Computed values

With PBEsol ΔSCF on r2SCAN+rVV10 geometries, we obtain for a C atom (in C2F2; bonded to F and C, and to N of the surface) of reacted hexafluorobutadiene (split into C2F3 (on N and Si), C2F2 (on N and Si) and F (on Si)) on clean (0001) surface of β-Si3N4 (coverage 0.67 × 10¹⁴ cm⁻²) (remark: its lab check passed, but had no case like this; the surface is metastable, as it has a lower form; other products may be lower) a C 1s core ionization energy (relative to the vacuum level of the surface with no adsorbate, calibrated using one experimental peak) of 293.15 eV.
Calculations on a C atom (bonded to 3 H and N; C-N 1.47 Å; one of 2 alike) of intact adsorbed ZrCp(NMe2)3 on Si(100)-(2×1), with one F on each dimer atom (coverage 0.85 per nm²) with r2SCAN ΔSCF on r2SCAN+rVV10 geometries (remark: its lab check passed, but had no case like this; at best metastable, as a reacted form is lower) yield a C 1s core ionization energy (relative to the vacuum level of the surface with no adsorbate, calibrated using one experimental peak) of 291.33 eV.
With PBEsol ΔSCF on r2SCAN+rVV10 geometries, we obtain for a C atom (bonded to 3 H and Si; C-Si 1.88 Å) of intact adsorbed SiMe2(NMe2)2 on pristine bixbyite-type In2O3(111) (coverage 0.56 × 10¹⁴ cm⁻²) (remark: its lab check passed, but had no case like this) a C 1s core ionization energy (relative to the vacuum level of the surface with no adsorbate, calibrated using one experimental peak) of 290.19 eV.
Calculations on a C atom (in a molecule with no bond to the surface; bonded to 3 H and N; one of 4 alike) of intact adsorbed W(NtBu)2(NMe2)2 on SiO2(101) (α-cristobalite, single SiOH: 4.9 nm⁻²) (coverage 0.61 × 10¹⁴ cm⁻²) with HSE06 ΔSCF on r2SCAN+rVV10 geometries (remark: its lab check passed, but had no case like this) yield a C 1s core ionization energy (relative to the vacuum level of the surface with no adsorbate, calibrated using one experimental peak) of 290.88 eV.
Calculations on a C atom (bonded to H and 2 O) of intact adsorbed HCOOH on aminated (001)-oriented monoclinic HfO2 with surface densities of 3.8 nm⁻² for bridging NH2 and 3.8 nm⁻² for bridging OH (coverage 0.95 × 10¹⁴ cm⁻²) with HSE06 ΔSCF on r2SCAN+rVV10 geometries (remark: its lab check passed, but had no case like this; the surface is metastable, as it has a lower form; at best metastable, as a reacted form is lower; less sure, as electrons probably drifted into a level that the hole pulls down) yield a C 1s core ionization energy (relative to the vacuum level of the surface with no adsorbate, calibrated using one experimental peak) of 294.38 eV.
With r2SCAN ΔSCF on r2SCAN+rVV10 geometries, we obtain for a C atom (in CH3; bonded to 3 H, and to 2 Rh of the surface) of the adsorbed product of the step AlMe3 → AlMe2* + Me* on bare Rh(111) (coverage 1.01 per nm²) (remark: its lab check passed, but had no case like this; the product may have lower forms) a binding energy of the C 1s photoemission line (zero at the Fermi level, calibrated using one measured line) of 283.85 eV.
Calculations on a C atom (bonded to 3 H and Zn; one of 2 alike) of intact adsorbed ZnMe2 on Ru(0001) surface with a 1/4 ML p(2×2) oxygen adlayer in hcp hollow sites (coverage 0.99 × 10¹⁴ cm⁻²) with r2SCAN ΔSCF on r2SCAN+rVV10 geometries (remark: its lab check passed, but had no case like this; at best metastable, as a reacted form is lower) yield a binding energy of the C 1s photoemission line (zero at the Fermi level, calibrated using one measured line) of 282.80 eV.
Calculations on a C atom (in C6H18HfN3; bonded to 3 H and N; one of 6 alike) of the adsorbed product of the step O-H* + Hf(NMe2)4 → O-Hf(NMe2)3* + HNMe2 on hydroxylated ZnO(10-10) surface of wurtzite with 3.0 terminal OH, 3.0 bridging OH and 3.0 H2O molecules per nm² (coverage 0.75 × 10¹⁴ cm⁻²) with PBEsol ΔSCF on r2SCAN+rVV10 geometries (remark: its lab check passed, but had no case like this; the product may have lower forms) yield a C 1s core ionization energy (relative to the vacuum level of the surface with no adsorbate, calibrated using one experimental peak) of 289.85 eV.
Calculations on a C atom (in C5O5W; bonded to O and W; C-O 1.14 Å, C-W 2.05 Å) of the adsorbed product of the step W(CO)6 → W(CO)5* + CO* on adsorbate-free Pt(111) (coverage 0.94 × 10¹⁴ cm⁻²) with r2SCAN ΔSCF on r2SCAN+rVV10 geometries (remark: its lab check passed, but had no case like this; the program warned about the relaxation's electronic state; the product may have lower forms) yield a binding energy of the C 1s photoemission line (zero at the Fermi level, calibrated using one measured line) of 285.62 eV.
With PBEsol ΔSCF on r2SCAN+rVV10 geometries, we obtain for a C atom (bonded to 3 H and N; one of 2 alike) of intact adsorbed SiH3(NMe2) on clean AlN(10-10) (coverage 1.08 × 10¹⁴ cm⁻²) (remark: its lab check passed, but had no case like this; at best metastable, as a reacted form is lower) a C 1s core ionization energy (relative to the vacuum level of the surface with no adsorbate, calibrated using one experimental peak) of 290.31 eV.
Calculations on a C atom (in C2H5S; bonded to 3 H and C) of reacted EtSH (split into C2H5S (on Al) and H (on O)) on clean (1-102) face of Al2O3 in the alpha phase (coverage 0.82 × 10¹⁴ cm⁻²) with r2SCAN ΔSCF on r2SCAN+rVV10 geometries (remark: its lab check passed, but had no case like this; other products may be lower) yield a C 1s core ionization energy (relative to the vacuum level of the surface with no adsorbate, calibrated using one experimental peak) of 290.00 eV.
Calculations on a C atom (bonded to 2 C and O) of intact adsorbed hexafluoroacetylacetone (enol) on bare Ge(100), with buckled dimers (p(2×2)) (coverage 0.78 per nm²) with HSE06 ΔSCF on r2SCAN+rVV10 geometries (remark: its lab check passed, but had no case like this; less sure, as electrons probably drifted into a level that the hole pulls down) yield a C 1s core ionization energy (relative to the vacuum level of the surface with no adsorbate, calibrated using one experimental peak) of 291.00 eV.
Calculations on a C atom (in C10H24N3W; bonded to N and 3 C; one of 2 alike) of the adsorbed product of the step W(NtBu)2(NMe2)2 → W(NtBu)2(NMe2)* + NMe2* on clean TiN(100) (coverage 0.86 × 10¹⁴ cm⁻²) with RPBE ΔSCF on r2SCAN+rVV10 geometries (remark: its lab check passed, but had no case like this; the product may have lower forms; the hole is probably overscreened in this small cell; a charge-transfer final state, so the main line may lie higher) yield a binding energy of the C 1s photoemission line (zero at the Fermi level, calibrated using one measured line) of 286.77 eV.
Calculations on a C atom (bonded to H, 2 C and Ni) of intact adsorbed NiCp2 on bare Mo(110) (coverage 0.89 per nm²) with PBEsol ΔSCF on r2SCAN+rVV10 geometries (remark: its lab check passed, but had no case like this; partly dissociated, with a bond stretched by over 18%; at best metastable, as a reacted form is lower) yield a binding energy of the C 1s photoemission line (zero at the Fermi level, calibrated using one measured line) of 284.24 eV.
With HSE06 ΔSCF on r2SCAN+rVV10 geometries, we obtain for a C atom (in C2H3O2; bonded to 3 H and C) of the adsorbed product of the step OH* + AcOH → OAc* + H2O on OH-covered β-Ga2O3(010) (terminal hydroxyl density 5.8 nm⁻², bridging hydroxyl density 5.8 nm⁻²) (coverage 0.73 × 10¹⁴ cm⁻²) (remark: its lab check passed, but had no case like this; the product may have lower forms) a C 1s core ionization energy (relative to the vacuum level of the surface with no adsorbate, calibrated using one experimental peak) of 290.77 eV.
Calculations on a C atom (in C3H5O2; bonded to 2 O and C) of reacted EtCOOH (split into C3H5O2 (on Zr) and H (on O)) on ZrO2(-111) (monoclinic, clean surface) (coverage 0.75 × 10¹⁴ cm⁻²) with PBEsol ΔSCF on r2SCAN+rVV10 geometries (remark: its lab check passed, but had no case like this; other products may be lower; less sure, as electrons probably drifted into a level that the hole pulls down) yield a C 1s core ionization energy (relative to the vacuum level of the surface with no adsorbate, calibrated using one experimental peak) of 293.48 eV.
Calculations on a C atom (in C2H4; bonded to 2 H and C, and to Ge of the surface) of reacted C2H4 (inserted into a surface Ge-Si bond) on Si0.5Ge0.5(100) slab with one Si-bound OH and one Ge-bound H per dimer, alternating between the two sides of the row (coverage 0.82 × 10¹⁴ cm⁻²) with HSE06 ΔSCF on r2SCAN+rVV10 geometries (remark: one random arrangement of the alloy; other products may be lower) yield a C 1s core ionization energy (relative to the vacuum level of the surface with no adsorbate, calibrated using one experimental peak) of 288.58 eV.
With PBEsol ΔSCF on r2SCAN+rVV10 geometries, we obtain for a C atom (bonded to 3 H and Si; one of 3 alike) of intact adsorbed SiMe3(NMe2) on clean GaN(10-10) (coverage 1.01 × 10¹⁴ cm⁻²) (remark: its lab check passed, but had no case like this; at best metastable, as a reacted form is lower) a C 1s core ionization energy (relative to the vacuum level of the surface with no adsorbate, calibrated using one experimental peak) of 289.35 eV.
With PBEsol ΔSCF on r2SCAN+rVV10 geometries, we obtain for a C atom (in C2H2; bonded to H and C, and to 3 Ta of the surface; one of 2 alike) of reacted C2H4 (split into C2H2 (on Ta) and 2 × H (on Ta)) on bare Ta(110) (coverage 0.81 per nm²) (remark: other products may be lower) a binding energy of the C 1s photoemission line (zero at the Fermi level, calibrated using one measured line) of 283.65 eV.
Calculations on a C atom (in C9H24N3Ti; bonded to 3 H and N; one of 3 alike) of the adsorbed product of the step O-H* + Ti(NEtMe)4 → O-Ti(NEtMe)3* + HNEtMe on OH-terminated anatase TiO2(001) (4.7 terminal OH nm⁻²) (coverage 0.78 × 10¹⁴ cm⁻²) with PBEsol ΔSCF on r2SCAN+rVV10 geometries (remark: its lab check passed, but had no case like this; the real surface's full reconstruction is left out; the product may have lower forms) yield a C 1s core ionization energy (relative to the vacuum level of the surface with no adsorbate, calibrated using one experimental peak) of 290.38 eV.
Calculations on a C atom (in C6H17HfN2O; bonded to 2 H, N and C; C-N 1.46 Å, C-C 1.53 Å) of the adsorbed product of the step O-Hf(NEtMe)3* + H2O → O-Hf(NEtMe)2(OH)* + HNEtMe (earlier: Hf(NEtMe)4 binds at O-H and loses NEtMe as HNEtMe) on am-InGaZnO4 with a surface OH concentration of 6.9 per nm² (coverage 0.86 × 10¹⁴ cm⁻²) with PBEsol ΔSCF on r2SCAN+rVV10 geometries (remark: its lab check passed, but had no case like this; one small patch, and a learned potential made the glass; the surface is metastable, as it has a lower form; the product may have lower forms) yield a C 1s core ionization energy (relative to the vacuum level of the surface with no adsorbate, calibrated using one experimental peak) of 289.76 eV.
With PBEsol ΔSCF on r2SCAN+rVV10 geometries, we obtain for a surface C atom (bonded to 3 C, and to Si of the adsorbate; 0.2 Å above the adsorbate-free surface's top heavy atom) beside reacted SiCl4 (split into Cl3Si (on C) and Cl (on C)) on clean diamond C(100)(2×1), symmetric-dimer reconstruction (coverage 0.99 × 10¹⁴ cm⁻²) (remark: its lab check passed, but had no case like this; other products may be lower) a C 1s core ionization energy (relative to the vacuum level of the surface with no adsorbate, calibrated using one experimental peak) of 290.88 eV and a ΔBE(C 1s) vs. the substrate peak of -0.19 eV.
With RPBE ΔSCF on r2SCAN+rVV10 geometries, we obtain for a C atom (bonded to 3 H and C; one of 6 alike) of intact adsorbed SiH2(NHtBu)2 on adsorbate-free Cu(111) (coverage 0.67 × 10¹⁴ cm⁻²) (remark: its lab check passed, but had no case like this; the hole is probably overscreened in this small cell; a charge-transfer final state, so the main line may lie higher) a binding energy of the C 1s photoemission line (zero at the Fermi level, calibrated using one measured line) of 285.48 eV.
With PBEsol ΔSCF on r2SCAN+rVV10 geometries, we obtain for a C atom (in C6H15O3Ti; bonded to H, O and 2 C; one of 2 alike) of the adsorbed product of the step O-Ti(OiPr)3* + H2O → O-Ti(OH)(OiPr)2* + iPrOH (earlier: Ti(OiPr)4 binds at O-H and loses OiPr as iPrOH) on am-Ta2O5 with a surface OH concentration of 4.7 per nm² (coverage 0.79 × 10¹⁴ cm⁻²) (remark: its lab check passed, but had no case like this; one small patch, and a learned potential made the glass; the surface is metastable, as it has a lower form; the product may have lower forms) a C 1s core ionization energy (relative to the vacuum level of the surface with no adsorbate, calibrated using one experimental peak) of 290.83 eV.
With PBEsol ΔSCF on r2SCAN+rVV10 geometries, we obtain for a C atom (in C3H7Si; bonded to 3 H and Si) of reacted SiMe3Cl (split into C3H7Si (on Ti), 2 × H (on Ti) and Cl (on Ti)) on adsorbate-free Ti(0001) (coverage 0.84 × 10¹⁴ cm⁻²) (remark: its lab check passed, but had no case like this; other products may be lower) a binding energy of the C 1s photoemission line (zero at the Fermi level, calibrated using one measured line) of 284.45 eV.
Calculations on a C atom (in C6H18N3Ti; bonded to 3 H and N; 5.1 Å above the adsorbate-free surface's top heavy atom; one of 5 alike) of reacted TiCp(NMe2)3 (split into C6H18N3Ti (on Si and Ti) and C5H5 (on Ti)) on clean C54-TiSi2(001) (coverage 0.64 × 10¹⁴ cm⁻²) with PBEsol ΔSCF on r2SCAN+rVV10 geometries (remark: its lab check passed, but had no case like this; the thin slab distorts; the surface is metastable, as it has a lower form; other products may be lower; the hole is probably overscreened in this small cell; a charge-transfer final state, so the main line may lie higher) yield a binding energy of the C 1s photoemission line (zero at the Fermi level, calibrated using one measured line) of 285.97 eV.
With r2SCAN ΔSCF on r2SCAN+rVV10 geometries, we obtain for a C atom (bonded to 2 H, O and C; one of 4 alike) of intact adsorbed Si(OEt)4 on clean NiSi(010) slab (Miller indices referred to the Pnma cell with b shortest) (coverage 0.44 × 10¹⁴ cm⁻²) (remark: its lab check passed, but had no case like this; the thin slab distorts; the surface is metastable, as it has a lower form) a binding energy of the C 1s photoemission line (zero at the Fermi level, calibrated using one measured line) of 287.35 eV.
Calculations on a C atom (bonded to H, C and N; one of 2 alike) of intact adsorbed 1,3-dimethylimidazol-2-ylidene on adsorbate-free Co(0001) (coverage 1.19 × 10¹⁴ cm⁻²) with RPBE ΔSCF on r2SCAN+rVV10 geometries (remark: its lab check passed, but had no case like this; the hole is probably overscreened in this small cell; a charge-transfer final state, so the main line may lie higher) yield a binding energy of the C 1s photoemission line (zero at the Fermi level, calibrated using one measured line) of 285.85 eV.